Calculated properties

* amorphous HfO2 with 6.7 F per nm², surface Hf atom (bonded to 5 O and F, and to C of the adsorbate; 3.3 Å below the adsorbate-free surface's top heavy atom) beside intact adsorbed GaMe3, coverage 0.84 per nm²: PBEsol ΔSCF on r2SCAN+rVV10 geometries (remark: its lab check passed, but had no case like this; one small patch, and a learned potential made the glass; the surface is metastable, as it has a lower form; its calibration, in a metal, may not carry over; less sure for a transition metal in a compound) Hf 4f7/2 core-level binding energy (CLBE, from the surface's pre-adsorption vacuum level, aligned to one measured peak) 22.26 eV
* AbA-BcB-AbA-BcB-CaC-BcB-stacked 6L WSe2, sites lettered from the bottom, anions in capitals: rev-vdW-DF2 (remark: not checked against measurements) difference in mean electrostatic potential at the atomic sites (layer 2 minus layer 1, counted from the bottom) -40.9 mV, difference in mean electrostatic potential at the atomic sites (layer 3 minus layer 2, counted from the bottom) 50.5 mV, difference in mean electrostatic potential at the atomic sites (layer 4 minus layer 3, counted from the bottom) -52.1 mV, difference in mean electrostatic potential at the atomic sites (layer 5 minus layer 4, counted from the bottom) -51.7 mV, difference in mean electrostatic potential at the atomic sites (layer 6 minus layer 5, counted from the bottom) 41.0 mV
* diamond cubic Si (space group Fd-3m), Ga on Si's site next to interstitial Ni, charge 0, spin 1/2, about Cs symmetry, nucleus: Si with 4 Si at 2.36 Å, 5.88 Å from the atom with the most spin, mean of 2 alike: DFT-HSE06 (remark: the isotropic part lacks core polarization) ²⁹Si A-tensor principal component of least magnitude -8.14 MHz, ²⁹Si hyperfine parameter A2 (principal values ordered by magnitude) -8.50 MHz, largest-magnitude principal component of A(²⁹Si) -14.2 MHz
* Hf(MeCp)2(CH3) adsorbed on Hf/N-terminated HfN(100): r2SCAN+rVV10//rev-vdW-DF2 (remark: the same calculation in rev-vdW-DF2 missed its lab check) formation energy with Hf(s), CH4(g) and H2(g) as reference states 11.01 eV
* the reactant complex of the gas-phase reaction Ti(N(CH3)2)4 + cyclo[NHSiH2NHSiH2] → Ti(NHSiH2NHSiH2N(CH3)2)(N(CH3)2)3, singlet; second reactant: a molecular model of a silazane ring of two Si; surface modeled: silicon nitride: ωB97X-D3(BJ) (remark: a structure keeps a stray imaginary mode) S − S(separated reactants) at 298 K and 1 bar -223.4 J/(mol K)
* adsorbed Si2H6 → adsorbed SiH3SiH2 + adsorbed H on Co/Si-terminated CoSi(100) bearing 0.6 iPr-dad ligands per nm², 1.56 nm² cell, iPr-dad: 1,4-diisopropyl-1,4-diazabutadiene: harmonic transition-state theory on r2SCAN+rVV10//rev-vdW-DF2 (remark: the same calculation in rev-vdW-DF2 missed its lab check on clean surfaces' barriers; it may split as it lands; the slab's lower magnetic state isn't used) log10 of the forward rate coefficient in s⁻¹ at 200 °C 10.8, log10 of the forward rate coefficient in s⁻¹ at 300 °C 11.1, log10 of the forward rate coefficient in s⁻¹ at 400 °C 11.4
* Ru diffusion along the coincidence interface of Cu(111) with Ru(0001), matched at 13:12 surface cells, rotated by 16.1°, Ru strained by -2.7% and -2.7%: RPBE (remark: the same calculation in r2SCAN missed its lab check; an idealized interface) activation energy Q for diffusion parallel to [-101], incl. any defect formation 1.62 eV, activation energy Q for diffusion parallel to [1-21], incl. any defect formation 1.62 eV, minimum activation energy over directions, referenced to bulk diffusion -0.58 eV, segregation-corrected activation energy difference, Qgb + E_seg − Q_bulk (easiest direction) -0.98 eV
* SiH4 adsorbed on Si-terminated CoSi2(111) precovered with 1.3 iPr-amd per nm², 1.49 nm² cell, iPr-amd: N,N'-diisopropylacetamidinate: RPBE//rev-vdW-DF2 (remark: the same calculation in rev-vdW-DF2 missed its lab check on clean surfaces; the clean surface's cell may differ in width) change in adsorbate binding energy from the clean surface (positive = weakened, negative = strengthened) 0.09 eV
* CH3CH2CH2CH3* → CH3CH2CH2CH2* + H* on Rh(100): optB88-vdW//rev-vdW-DF2 (remark: not checked against measurements) ΔEr (each adsorbed species calculated separately) 0.04 eV
* CH3CH2OH adsorbed on the Mo(110) surface precovered with 2.7 × 10^14 CH2CHCH2/cm², 1.12 nm² cell: rev-vdW-DF2 Bader charge on the adsorbate (net) -0.07 e, Δφ on adsorption -0.38 eV, highest unscaled harmonic adsorbate frequency ω_max 3307 1/cm
* corundum (Al2O3), substitutional fluorine impurity at the oxygen site adjacent to a substitutional chlorine impurity at the oxygen site, charge -1, spin 1/2, about C1 symmetry, nucleus: Al with 5 O at 1.83 to 2.14 Å, 2.48 Å from the atom with the most spin: DFT-HSE06 (remark: this charge is never the stable one; the isotropic part lacks core polarization) principal ²⁷Al hyperfine coupling of smallest magnitude 395 MHz, ²⁷Al principal hyperfine constant Aii (middle in magnitude) 396 MHz, principal ²⁷Al hyperfine coupling of largest magnitude 446 MHz
* gaseous TeMe(NHMe), name: methyl(methylamido)tellurium: G0W0@ωB97X-D3(BJ)//ωB97X-D3(BJ) (remark: not checked against measurements) binding energy of the occupied level numbered 2 from the HOMO, degenerate sets counted once 9.2 eV, binding energy of the occupied level numbered 3 from the HOMO, degenerate sets counted once 10.7 eV, binding energy of the occupied level numbered 4 from the HOMO, degenerate sets counted once 12.5 eV, binding energy of the occupied level numbered 5 from the HOMO, degenerate sets counted once 14.3 eV, binding energy of the occupied level numbered 6 from the HOMO, degenerate sets counted once 14.6 eV, binding energy of the occupied level numbered 7 from the HOMO, degenerate sets counted once 15.2 eV